B3LYP-D4/C-PCM predicts that the second intermediate in the aqueous cleavage of the Si-O bond of Si(OH)3-OSi(CH3)3 (a cluster model of a silylated oxide or low-k film) by water (helped by H3PO4) (3 further explicit waters, etchant at 1 mol/L, associative path; at this point: adduct) has a Si(central)–O(leaving) bond length of 1.923 angstrom. B3LYP-D4/C-PCM gives the first transition state in the aqueous cleavage of the Si-O bond of Si(NH2)(OH)2-OSiH3 (a cluster model of silicon oxynitride) by HF with H3PO4 (3 further explicit waters, etchant at 1 mol/L, its parts already together, associative path; at this point: Si-F forms) a Si(central)–O(leaving) bond length of 1.605 angstrom, a magnitude of the imaginary vibrational frequency of 55 cm-1, a silicon–fluorine separation along the forming bond of 2.629 angstrom and an angle between the incoming and leaving groups at the reaction center of 84 degrees. B3LYP-D4/C-PCM gives the intermediate in the aqueous cleavage of the Si-O bond of Si(OH)F2-OSiH3 (a cluster model of SiO2) by OH⁻ (no further explicit waters, etchant at 1 mol/L, associative path; at this point: adduct) a Si(central)–O(leaving) bond length of 1.674 angstrom.